Calculated properties

## Fm-3m Co2MnSi(110) on Fm-3m CoSi2(110), fit 2
r²SCAN+rVV10 results
work of separation W_sep: 4.58 J/m2
shortest distance across the interface: 2.35 Å
Φ(film) − Φ(substrate): -0.257 eV